DFT results

Within r2SCAN, a vacancy of Hf in HfO2 (Pca21) (net spin 1 μB at charge -1 and 0 μB at charge -2) (remark: such values missed their lab check) is found to have a Franck–Condon shift d$_{FC}$ in charge state -1, from the geometry of charge state -2 of 0.93 eV, a Huang–Rhys factor in charge state -1, starting from the geometry of charge state -2 of 23, an effective mode energy in charge state -1, one-dimensional -1/-2 configuration coordinate of 32 meV, a Franck–Condon shift d$_{FC}$ in charge state -2, from the geometry of charge state -1 of 1.46 eV, a Huang–Rhys factor in charge state -2, starting from the geometry of charge state -1 of 36 and an effective mode energy in charge state -2, one-dimensional -1/-2 configuration coordinate of 36 meV.